Simulation summary

compound; symmetry; system; method; result
Al₃Zr₂(100) surface; No. 43; 7.2 Å thick film; DFT (LDA); computed Eg 0.00 eV
NbSi₄Ti; No. 12; neutral Ti vacancy, simulation box of 36 atoms; DFT (r2SCAN); "mean outward displacement of first-shell atoms from the defect site -0.095 Å; maximum atomic displacement in the host lattice 0.164 Å"
PdSnY; No. 157; neutral antisite Pd on the Y sublattice, simulation box of 27 atoms; HISS; density of states N(E) averaged over approximately EF ± 0.4 eV 0.383 states/eV per atom
In8GaSn6; R-3; -; PET-OMAD-S (machine-learned potential); "C44 6.12 GPa; Poisson's ratio (Voigt–Reuss–Hill average) 0.439; longitudinal sound velocity vl (polycrystalline) 2.646 km/s; vt (polycrystal) 0.874 km/s; Debye temperature from elastic constants 100.3 K"